Calculated properties

Formula & Space group & System & Theory & on-site force constant of Ti along the softest direction [eV/Å²] & on-site force constant of Ti along the intermediate principal axis [eV/Å²] & Ti self-force constant along the stiffest principal axis [eV/Å²] \\
\hline
zinc-blende GaAs & F-43m & Ti on Ga's site, neutral, 1 unpaired electron & DFT (r2SCAN) & 10.9 & 10.9 & 11.6 \\